{"formula": "orthorhombic CuS", "case": "(001) surface, t_film = 5.5 Å", "xc": "PBE", "γ_surf [J m-2]": 0.59}